CaNi2P2 [I4/mmm], r2SCAN structure / PBEsol + Boltzmann transport with a constant relaxation time (remark: the same calculation in r2SCAN missed its lab check on Hall coefficients for a constant mean free path) / ordinary low-field Hall coefficient R_H for B ∥ a at 295 K (negative for electrons) -0.464 ×10⁻¹⁰ m³/C / low-field ordinary Hall coefficient R_H at 295 K for B ∥ c 0.408 ×10⁻¹⁰ m³/C / direction-averaged initial slope dρ_H/dB of the ordinary Hall resistivity at 295 K (negative if electron-like) -0.173 ×10⁻¹⁰ m³/C
SiN:H (Si-rich, amorphous, H content 13 at.%, model Si52N56H16), reaction Si-Si + H2O → Si-OH + H-Si of one molecule with one Si-Si bond, at one 2.5 Å bond picked as typical, with the attacked Si bonded to 3 N and 1 Si, and the leaving Si to 3 N and 1 Si at angles of 81°, 109° and 133° to the bond / rev-vdW-DF2 on r²SCAN+rVV10 geometries (remark: barely checked against measurements; the glass is a bond-switching model; probably about 0.2 eV too low, to judge by coupled cluster on molecules; the attacked bond doesn't fully break) / ΔE‡ (relative to the separated gas molecule and glass) 1.56 eV / E_act with respect to the molecule's most favorable state next to the bond 2.24 eV
NiAl [Pm-3m], point defect Rh_Ni / optB86b-vdW on r²SCAN geometries (remark: not checked against measurements) / dissolution energy of Rh with elemental bulk Rh and Ni as reference states -0.58 eV
an O vacancy near the interface of monoclinic HfO2(001) on amorphous SiO2, 1.5 Å into the monoclinic HfO2 from interface 1, total charge 0, reaction: the O vacancy + H2 → 2 H on its cations / r²SCAN+rVV10 (remark: one path at one site in one model; the H2 is bound to the site; the start was held apart, and is no minimum; not checked against measurements) / E_FS − E_IS -1.35 eV
gaseous SnCl3(StBu)⁺, doublet, cation of: (tert-butanethiolato)trichlorotin / ωB97X-D3(BJ) / zero-point energy 3.476 eV
amorphous In-Ga-Zn oxide (In:Ga:Zn = 4:2:3), O atom (bonded to 3 In and 1 Zn; 2.70 Å from the defect) at interstitial H (charge +1; as a hydroxyl; nearest metals Zn at 2.4 Å, In at 2.5 Å, Zn at 2.5 Å, In at 2.6 Å and In at 2.6 Å) / LAK on r²SCAN geometries (remark: such values missed their lab check; a learned potential made the glass) / C_Q(¹⁷O) 2.28 MHz
amorphous InGaZnO4 of low density (5.53 g/cm³), In atom (neighbours O at 2.14, 2.14, 2.19, 2.31 and 2.38 Å; H at 1.81 Å; nearest metal Zn at 3.17 Å; 1.81 Å from the defect) at interstitial H (charge -1; as H on metal; nearest metals In at 1.8 Å, In at 2.0 Å, In at 3.3 Å, Zn at 3.4 Å and Ga at 3.4 Å) / HSE06 ΔSCF on r²SCAN geometries (remark: not checked against measurements; a learned potential made the glass; usually not the lowest form at this charge; without the cell's charged background, about 0.2 eV higher per unit of positive charge) / In 3d core-level shift (CLS) from the mean In binding energy in the pristine film -0.14 eV
atomic Si adsorbed on Si-terminated TaSi2(10-12) / rev-vdW-DF2 / Bader net charge Q_ads 0.05 e / work function change upon adsorption at one adsorbate per 1.53 nm² 0.07 eV / wavenumber of the stiffest harmonic adsorbate mode 295 1/cm
5-layer stack of WS2 in AbA BcB AbA BcB CbC stacking, sites lettered from the bottom, anions in capitals / DFT-LDA (remark: not checked against measurements; the LDA lacks long-range dispersion) / interlayer binding energy per interface 12.24 meV/Å^2
gaseous RhHCl⁺, rearranged, cation of: chlorohydridorhodium / ωB97M-V//ωB97X-D3(BJ) / lowest-energy spin multiplicity 3
the gas-phase dissociation (CH2SiH2)3 → C3H11Si3 (SMILES [CH]1[SiH2]C[SiH2]C[SiH2]1) + H, parent molecule: 1,3,5-trisilacyclohexane / CCSD(T)//ωB97X-D3(BJ) (remark: not checked against measurements) / D_0 4.20 eV
complex of fluorine with a Ge dangling bond (back-bonded to 2 Ge + 1 O) in the near-interface region of SiO2 on Ge(001), 0.6 Å into the Ge from interface 1 / HISS (remark: one site in one model; the site was built around H, so may be tight; a lower structure may be missing; not checked against measurements) / binding energy E_b referenced to an isolated F atom, positive for a bound state, with the defect charge unchanged at 0 5.02 eV / E_bind (isolated F atom reference, E_F = E_VBM(Ge), > 0 if bound) 4.75 eV / binding energy referenced to a single F atom in vacuum (Fermi level midway between the Ge VBM and CBM, positive for exothermic binding) 4.86 eV / energy gained on binding a free fluorine atom when the Fermi level lies at the conduction band minimum of germanium 4.40 eV
interstitial hydrogen in amorphous indium gallium zinc oxide (In:Ga:Zn = 4:1:1) / r²SCAN (remark: a learned potential made the glass; not checked against measurements; the RPA puts such levels lower in energy; some of its traps are shallow in r2SCAN, and may ionise in a larger cell) / transition energy E(+1/-1), standard deviation over sites 0.19 eV / standard deviation of the (+1/-1) charge transition level over sites, after any downhill hop in each charge state 0.19 eV
AlCl3 adsorbed on AlN(0001) with 3/4 ML F (three F per four top Al atoms), coverage 1.00 per nm², reacted: split into AlCl2 (on Al and F) and Cl (on Al), 1 Al-Cl bond opened / r²SCAN+rVV10 (remark: not checked against measurements; the slab has an unscreened polarization field; counts from the monomer, though the vapour can be largely dimers; other products may be lower) / reactive adsorption energy relative to the gas-phase molecule (negative = exothermic) -3.96 eV
Cu2O(100) model of the Cu native oxide, with 5.6 bridging OH sites per nm², reaction O-H* + Hf(NMe2)4 → O-Hf(NMe2)3* + HNMe2 (Hf(NMe2)4 = tetrakis(dimethylamido)hafnium) at a full inhibitor layer of acetylacetone (enol) (bound by Hacac + OH* → C5H7O2* + H2O; 2.8 per nm²), 1.43 nm² cell, gas at 10 Pa / transition-state theory on optB88-vdW//r²SCAN+rVV10 (remark: not checked against measurements; with estimated vibrations) / log10 of the site-normalised net rate (s⁻¹) at 150 °C, parallel reactions not considered -25.7 / log10 of the site-normalised net rate (s⁻¹) at 250 °C, parallel reactions not considered -21.8 / log10 of the site-normalised net rate (s⁻¹) at 350 °C, parallel reactions not considered -19.2
CuAl (100) [C2/m], outer planes as cut: Cu/AlCu/Cu/Al at depths of 0.0/1.1/2.2/2.3 Å, axes: 12.1 × 4.1 × 6.9 Å / rev-vdW-DF2 (remark: not checked against measurements) / WF 4.55 eV